At the r2SCAN level, monoclinic La2 Ni3 Si2 (space group #12) shows a nearest-neighbour Ni–Si distance of 2.29 Å and a nearest-neighbour La–Si distance of 3.09 Å.
According to r2SCAN+U, BaPuF6 (space group R-3m) has a nearest-neighbour Pu–F distance of 2.17 Å and a nearest-neighbour Ba–F distance of 2.59 Å.